| compound | functional | remark | lg(k$_{fwd}$/s⁻¹) at 200 °C | lg(k$_{fwd}$/s⁻¹) at 300 °C | lg(k$_{fwd}$/s⁻¹) at 400 °C | log10(k$_{rev}$/s⁻¹) at 300 °C, per site at unit coverages |
|---|---|---|---|---|---|---|
| H loss from cyclo[CCCH$_{2}$CH$_{2}$CCH(O)CH$_{2}$CH$_{2}$]* to the surface, giving cyclo[CCCH$_{2}$CH$_{2}$CH(O)CCHCH$_{2}$]* + H*, on Ir(211) | harmonic transition-state theory on r²SCAN+rVV10//rev-vdW-DF2 | the same calculation in rev-vdW-DF2 missed its lab check on barriers | 8.8 | 9.6 | 10.2 | 2.9 |
| the reaction CCCHO* → CCCO* + H* on Rh(211) | harmonic transition-state theory on r²SCAN+rVV10//rev-vdW-DF2 | the same calculation in rev-vdW-DF2 missed its lab check on barriers; the slab's lower magnetic state isn't used | 9.4 | 10.1 | 10.6 | 4.8 |